Calculated properties

Within r2SCAN meta-GGA, Cl at a symmetric tilt GB (Σ11, GB plane (332), rotation axis [1-10]) in Mo (bcc) (interstitial solute, areal density 4.3 nm⁻²) is found to have a closest Cl-Mo approach of 2.24 Å, a net Bader charge of the Cl solute atom of -0.94 e and an additional expansion perpendicular to the boundary plane vs. the clean boundary of 0.35 Å.